Calculated properties

RbTmS<sub>2</sub>(10-11) [R-3m]/Si(100) [Fd-3m]
functional: r2SCAN+rVV10 with HSE06 band edges
remark: 4f levels left out
valence offset (film less substrate): -1.73 eV
conduction offset (film less substrate): 0.336 eV

SiO<sub>2</sub>(100) [I-42d]/Al<sub>2</sub>O<sub>3</sub>(01-12) [R-3c], fit 2
functional: r2SCAN+rVV10 with HSE06 band edges
valence offset (film less substrate): -0.849 eV
conduction offset (film less substrate): -1.22 eV

P63mc GaN(11-20) on Cm AlGa3N4(010) [wurtzite (11-20)]
functional: r2SCAN+rVV10 with HSE06 band edges
valence offset (film less substrate): 0.176 eV
conduction offset (film less substrate): -0.357 eV
expt.: the interface of GaN with Al0.25Ga0.75N: conduction band offset 0.36 eV (in size)

Cs<sub>2</sub>HgO<sub>2</sub>(001) [I4/mmm]/InAs(110) [F-43m], fit 3
functional: r2SCAN+rVV10 with HSE06 band edges
valence offset (film less substrate): 0.404 eV
conduction offset (film less substrate): 3.52 eV

Ba<sub>2</sub>NF(01-12) [R-3m]/SrMg<sub>2</sub>Bi<sub>2</sub>(0001) [P-3m1], fit 2
functional: r2SCAN+rVV10 with HSE06 band edges
valence offset (film less substrate): -0.445 eV
conduction offset (film less substrate): 0.829 eV

C2/m Gd3BiO3(001) on P63/mmc MoSe2(0001), fit 2
functional: r2SCAN+rVV10 with HSE06 band edges
remark: 4f levels left out
valence offset (film less substrate): 1.75 eV
conduction offset (film less substrate): 0.974 eV

LaSF(001) [P4/nmm]/Si(100) [Fd-3m]
functional: r2SCAN+rVV10 with HSE06 band edges
valence offset (film less substrate): -1.99 eV
conduction offset (film less substrate): -0.754 eV

P-4m2 Si3Ge(210) [diamond structure (310)] on Pnma TcP3(100)
functional: r2SCAN+rVV10 with HSE06 band edges
valence offset (film less substrate): 0.273 eV
conduction offset (film less substrate): 0.148 eV

GdScO<sub>3</sub>(001) [Pnma]/AlAs(110) [F-43m]
functional: r2SCAN+rVV10 with HSE06 band edges
remark: 4f levels left out
valence offset (film less substrate): -2.53 eV
conduction offset (film less substrate): 1.77 eV

Li<sub>3</sub>NbO<sub>4</sub>(100) [I-43m]/BaTiO<sub>3</sub>(100) [P4mm]
functional: r2SCAN+rVV10 with HSE06 band edges
valence offset (film less substrate): -0.244 eV
conduction offset (film less substrate): 1.96 eV

SrCaGe(100) [Pnma]/Ba<sub>5</sub>Ta<sub>4</sub>O<sub>15</sub>(0001) [P-3m1]
functional: r2SCAN+rVV10 with HSE06 band edges
valence offset (film less substrate): 4.12 eV
conduction offset (film less substrate): 0.624 eV

Cs<sub>2</sub>S<sub>3</sub>(010) [Cmc2<sub>1</sub>]/SrBi<sub>2</sub>Ta<sub>2</sub>O<sub>9</sub>(100) [Cmc2<sub>1</sub>]
functional: r2SCAN+rVV10 with HSE06 band edges
valence offset (film less substrate): 1.66 eV
conduction offset (film less substrate): 0.337 eV

Ca<sub>4</sub>As<sub>2</sub>O(001) [I4/mmm]/MoTe<sub>2</sub>(0001) [P6<sub>3</sub>/mmc]
functional: r2SCAN+rVV10 with HSE06 band edges
valence offset (film less substrate): 0.802 eV
conduction offset (film less substrate): 1.45 eV

BiVO<sub>4</sub>(010) [C2/c]/AgTcO<sub>4</sub>(001) [I4<sub>1</sub>/a]
functional: r2SCAN+rVV10 with HSE06 band edges
valence offset (film less substrate): 0.124 eV
conduction offset (film less substrate): 0.747 eV

Ca<sub>2</sub>GeO<sub>4</sub>(010) [Pnma]/CaF<sub>2</sub>(110) [Fm-3m]
functional: r2SCAN+rVV10 with HSE06 band edges
valence offset (film less substrate): 2.62 eV
conduction offset (film less substrate): -1.42 eV

BaMg<sub>2</sub>P<sub>2</sub>(10-11) [P-3m1]/CuInSe<sub>2</sub>(101) [I-42d]
functional: r2SCAN+rVV10 with HSE06 band edges
valence offset (film less substrate): 0.258 eV
conduction offset (film less substrate): 1.27 eV

Mg<sub>4</sub>Nb<sub>2</sub>O<sub>9</sub>(0001) [P-3c1]/K<sub>2</sub>Pt(111) [Fm-3m]
functional: r2SCAN+rVV10 with HSE06 band edges
valence offset (film less substrate): -2.16 eV
conduction offset (film less substrate): 1.26 eV

NbFeSb(110) [F-43m]/ZrCoBi(110) [F-43m]
functional: r2SCAN+rVV10 with HSE06 band edges
valence offset (film less substrate): 0.0696 eV
conduction offset (film less substrate): 0.0300 eV

Cmcm AgCuS(001) on F-43m GaAs(111)B, fit 3
functional: r2SCAN+rVV10 with HSE06 band edges
valence offset (film less substrate): 0.215 eV
conduction offset (film less substrate): 0.0383 eV

NaInS<sub>2</sub>(10-11) [R-3m]/Si(111) [Fd-3m], fit 3
functional: r2SCAN+rVV10 with HSE06 band edges
valence offset (film less substrate): -1.29 eV
conduction offset (film less substrate): 0.398 eV

P-4m2 InGaSb2(112) [zincblende (110)] on Fm-3m ZrO2(110)
functional: r2SCAN+rVV10 with HSE06 band edges
valence offset (film less substrate): 3.44 eV
conduction offset (film less substrate): -1.44 eV

Fd-3m Ge(100) on P21/m ZrSe3(001)
functional: r2SCAN+rVV10 with HSE06 band edges
valence offset (film less substrate): 0.799 eV
conduction offset (film less substrate): 0.523 eV

YOF(0001) [R-3m]/TeO<sub>3</sub>(0001) [R-3c]
functional: r2SCAN+rVV10 with HSE06 band edges
valence offset (film less substrate): 2.22 eV
conduction offset (film less substrate): 5.74 eV

Y<sub>2</sub>Ti<sub>2</sub>O<sub>7</sub>(100) [Fd-3m]/TaON(100) [P2<sub>1</sub>/c]
functional: r2SCAN+rVV10 with HSE06 band edges
valence offset (film less substrate): -0.0120 eV
conduction offset (film less substrate): 1.41 eV

Ba<sub>3</sub>MgNb<sub>2</sub>O<sub>9</sub>(10-12) [P-3m1]/CuInS<sub>2</sub>(101) [I-42d]
functional: r2SCAN+rVV10 with HSE06 band edges
valence offset (film less substrate): -2.33 eV
conduction offset (film less substrate): 0.737 eV

AuBr(001) [P4<sub>2</sub>/ncm]/NaF(100) [Fm-3m]
functional: r2SCAN+rVV10 with HSE06 band edges
valence offset (film less substrate): 2.81 eV
conduction offset (film less substrate): -3.52 eV

ZrO<sub>2</sub>(111) [Fm-3m]/BP(111)B [F-43m], fit 2
functional: r2SCAN+rVV10 with HSE06 band edges
valence offset (film less substrate): -3.21 eV
conduction offset (film less substrate): -0.166 eV

SrMoO<sub>4</sub>(001) [I4<sub>1</sub>/a]/CaI<sub>2</sub>(0001) [P-3m1]
functional: r2SCAN+rVV10 with HSE06 band edges
valence offset (film less substrate): -1.08 eV
conduction offset (film less substrate): -0.180 eV

tetragonal potassium tetrachloroplatinate (100) deposited on rhombohedral Sb2TeSe2(0001)
functional: r2SCAN+rVV10 with HSE06 band edges
valence offset (film less substrate): -0.690 eV
conduction offset (film less substrate): 1.88 eV

I4mm BaSrTi2O6(100) [perovskite (110)] on Cmc21 BaMgF4(010)
functional: r2SCAN+rVV10 with HSE06 band edges
valence offset (film less substrate): 3.38 eV
conduction offset (film less substrate): -2.77 eV

AlP(110) [F-43m]/NaBiO<sub>3</sub>(0001) [R-3]
functional: r2SCAN+rVV10 with HSE06 band edges
valence offset (film less substrate): 1.03 eV
conduction offset (film less substrate): 0.665 eV

F-43m Li2AgSb(110) on F-43m CdTe(110)
functional: r2SCAN+rVV10 with HSE06 band edges
valence offset (film less substrate): 1.75 eV
conduction offset (film less substrate): 1.12 eV